DFT results

hybrid DFT (HSE06) gives a nearest-neighbor Mg_{Hf}–Nb_{Hf} pair in monoclinic hafnia (P2_1/c) (charge 0, spin 1/2, about C1 symmetry, nucleus: Nb with 7 O at 1.84 to 2.31 Å, part of the defect, 4.24 Å from the atom with the most spin) (remark: transition-metal guests' couplings missed their lab check; this charge is never the stable one) a smallest-magnitude principal value of the ⁹³Nb hyperfine tensor of -0.09 MHz, an intermediate-magnitude principal value of the ⁹³Nb hyperfine tensor of 0.20 MHz, a ⁹³Nb principal hyperfine coupling constant of largest magnitude of 0.49 MHz and a core-polarization contribution to the ⁹³Nb isotropic hyperfine coupling constant of 0.02 MHz.